sodium stannite (Pbcn, #60) / r2SCAN+rVV10 / theoretical Kane energy of the transition across the least direct gap 0.00 eV
LiAlTiO$_{4}$ (P4$_{1}$22, #91) / r²SCAN / theoretical Kane energy of the transition across the least direct gap 0.05 eV
KAgTe (P4/nmm, #129) / r2SCAN+rVV10 / theoretical Kane energy of the transition across the least direct gap 3.74 eV / theoretical height of the onset of absorption above the band gap 0.09 eV
K$_{3}$BN$_{2}$ (P4$_{2}$/mnm, #136) / r2SCAN+rVV10 / theoretical Kane energy of the transition across the least direct gap 0.00 eV
K$_{2}$LiAs (Cmcm, #63) / r2SCAN+rVV10 / theoretical Kane energy of the transition across the least direct gap 1.83 eV / theoretical height of the onset of absorption above the band gap 0.28 eV
BaSnTeS (P4/nmm, #129) / r2SCAN+rVV10 / theoretical Kane energy of the transition across the least direct gap 2.39 eV
Ag2WO4 (P1), gap: HSE06, wavelength: 589, thickness: 500 / r²SCAN / theoretical Kane energy of the transition across the least direct gap 0.00 eV
Rb$_{2}$Se$_{3}$ (Cmc2$_{1}$, #36) / r2SCAN+rVV10 / theoretical Kane energy of the transition across the least direct gap 0.23 eV
Hg$_{3}$Sb$_{2}$O$_{2}$F$_{8}$ (P$\bar{1}$, #2) / r2SCAN+rVV10 / theoretical Kane energy of the transition across the least direct gap 3.75 eV
Ruddlesden-Popper barium orthostannate / r2SCAN+rVV10 / theoretical Kane energy of the transition across the least direct gap 2.35 eV
Si$_{3}$Cl$_{4}$F$_{4}$ (P1, #1) / r2SCAN+rVV10 / theoretical Kane energy of the transition across the least direct gap 2.05 eV
GaAl$_{2}$AsS$_{3}$ (Pmm2, #25) / r2SCAN+rVV10 / theoretical Kane energy of the transition across the least direct gap 0.14 eV
Si$_{2}$OCl$_{2}$ (C2/m, #12) / r2SCAN+D4 / theoretical Kane energy of the transition across the least direct gap 1.44 eV
LiIn$_{2}$PS$_{2}$ (I$\bar{4}$m2, #119) / r2SCAN+rVV10 / theoretical Kane energy of the transition across the least direct gap 4.20 eV / theoretical height of the onset of absorption above the band gap 0.11 eV
Ba$_{10}$N$_{5}$Br$_{4}$Cl (R$\bar{3}$m, #166) / r2SCAN+rVV10 / theoretical Kane energy of the transition across the least direct gap 0.01 eV
Cs$_{6}$S$_{3}$Br$_{7}$ (P2, #3) / r2SCAN+rVV10 / theoretical Kane energy of the transition across the least direct gap 0.00 eV
magnesium phosphide (Ia$\bar{3}$, #206) / r²SCAN / theoretical Kane energy of the transition across the least direct gap 0.00 eV
MgTi2O2(AsO4)2 (P21/c) / r²SCAN / theoretical Kane energy of the transition across the least direct gap 0.03 eV
Fr2SnBi2 (Ibam) / r2SCAN+rVV10 / theoretical Kane energy of the transition across the least direct gap 1.92 eV / theoretical height of the onset of absorption above the band gap 0.40 eV
Hg$_{6}$Sb$_{2}$OF$_{12}$ (P1, #1) / r²SCAN / theoretical Kane energy of the transition across the least direct gap 0.03 eV
Hg$_{3}$SnF$_{6}$ (R$\bar{3}$, #148) / r²SCAN / theoretical Kane energy of the transition across the least direct gap 3.91 eV
Ge2ON2 (Cmc21) / r²SCAN / theoretical Kane energy of the transition across the least direct gap 1.20 eV
SnWO4 (P21/c) / r2SCAN+rVV10 / theoretical Kane energy of the transition across the least direct gap 0.00 eV
Ba2GaSbS5 (Pnma) / r2SCAN+rVV10 / theoretical Kane energy of the transition across the least direct gap 1.42 eV